| Formula | Symmetry | Theory | Result |
|---|---|---|---|
| InPd2Gd2 | #127 | r²SCAN | In 5s electron count per atom (filled states) 1.2; DOS-weighted average of E − EF over occupied In 5s states -5.61 eV; In 5p electron count per atom (filled states) 2.2; DOS-weighted average of E − EF over occupied In 5p states -2.09 eV |
| Pt4La2Ge3P | #115 | r²SCAN | La 5d electron count per atom (filled states) 2.2; DOS-weighted average of E − EF over occupied La 5d states -2.96 eV; La 4f electron count per atom (filled states) 0.2; DOS-weighted average of E − EF over occupied La 4f states -2.21 eV; Pt 5d electron count per atom (filled states) 8.9; DOS-weighted average of E − EF over occupied Pt 5d states -3.96 eV |
| In12ScLa3 | #123 | r²SCAN | La 5d electron count per atom (filled states) 2.5; DOS-weighted average of E − EF over occupied La 5d states -2.09 eV; La 4f electron count per atom (filled states) 0.1; DOS-weighted average of E − EF over occupied La 4f states -1.13 eV; Sc 3d electron count per atom (filled states) 1.9; DOS-weighted average of E − EF over occupied Sc 3d states -1.55 eV |
| Os2SrLi2O7 | #139 | r²SCAN | Os 5d electron count per atom (filled states) 5.3; centre of gravity of the occupied Os 5d states with respect to the top of the valence band -4.97 eV; O 2p electron count per atom (filled states) 5.0; centre of gravity of the occupied O 2p states with respect to the top of the valence band -4.36 eV |
| Sn2InCa | #123 | r²SCAN | In 5s electron count per atom (filled states) 1.4; DOS-weighted average of E − EF over occupied In 5s states -5.02 eV; In 5p electron count per atom (filled states) 2.0; DOS-weighted average of E − EF over occupied In 5p states -3.32 eV; Sn 5s electron count per atom (filled states) 1.6; DOS-weighted average of E − EF over occupied Sn 5s states -6.85 eV |
| Np2PaNa3S6 | #12 | r²SCAN | S 3p electron count per atom (filled states) 4.7; DOS-weighted average of E − EF over occupied S 3p states -4.24 eV |
| CeNa3Br6 | #5 | r2SCAN+U | Ce 5d electron count per atom (filled states) 1.6; Ce 4f electron count per atom (filled states) 1.2; centre of gravity of the occupied Ce 4f states with respect to the top of the valence band -0.18 eV; Br 4p electron count per atom (filled states) 5.5; centre of gravity of the occupied Br 4p states with respect to the top of the valence band -2.30 eV |
| Cu3PdHf2 | #99 | r²SCAN | Hf 5d electron count per atom (filled states) 3.2; DOS-weighted average of E − EF over occupied Hf 5d states -2.82 eV; Pd 4d electron count per atom (filled states) 9.2; DOS-weighted average of E − EF over occupied Pd 4d states -3.89 eV; Cu 3d electron count per atom (filled states) 9.6; DOS-weighted average of E − EF over occupied Cu 3d states -3.63 eV |